compound; space group; functional; B0 [GPa]
LiMgAg2Au3; C2, no. 5; DFT (r2SCAN); 84